Calculated properties

The band of the O-H stretch of weakly hydrogen-bonded OH bonded to Si (the higher in wavenumber of 2 such; 2 modes per cell) at the reacting site before the step O-H* + Ru(EtCp)(dmpd) → O-Ru(EtCp)* + Hdmpd (dmpd = 2,4-dimethylpentadienyl) on (101) surface of α-cristobalite SiO2 with 4.9 Q³ silanols/nm² (1.6 nm² per periodic cell) was studied in r2SCAN+rVV10, where its average length of the stretching bonds equals 0.964 angstrom, its Cartesian spring constant between the bonded atoms along the internuclear axis equals 48.9 eV/Å² and its length of the H···O hydrogen bond equals 2.55 angstrom.